Simulation summary

| compound | symmetry | system | method | Ir isomer shift relative to Ir metal [mm/s] |
|---|---|---|---|---|
| Ba3Ru2IrO9 | R-3m | 193Ir Mössbauer spectrum | DFT (r2SCAN) | -0.92 |
| GaZnIrCo | F-43m | iridium-193 Mössbauer spectra | DFT (r2SCAN) | -0.28 |
| Zr2IrAu | P4/mmm | 193Ir Mössbauer spectrum | DFT (r2SCAN) | 1.30 |
| Nb2Ni2Ir | P4/mbm | 193Ir Mössbauer spectrum | DFT (r2SCAN) | 0.59 |
| AlIrRhMn | F-43m | iridium-193 Mössbauer spectra | DFT (r2SCAN) | -0.15 |
| CuIrK2H6 | P-3m1 | iridium-193 Mössbauer spectra | DFT (r2SCAN) | 0.23 |
| IrFe5 | P4/mmm | iridium-193 Mössbauer spectra | DFT (r2SCAN) | 0.23 |
| IrRh | C2/m | iridium-193 Mössbauer spectra | DFT (r2SCAN) | 0.47 |